Calculated properties

| Compound | Symmetry | Functional | Remark | Highest Γ-point phonon frequency of the simulation cell [1/cm] |
|---|---|---|---|---|
| Sc3HfZr2Ni6 | No. 12 | PET-OMat-S (machine-learned potential) | doubtful: the cells may differ in a second way, such as a distortion that only some of them made, so their differences needn't come from the stated change | 230.1 |
| RbAlSbH | No. 156 | DFT (r2SCAN) | - | 1636 |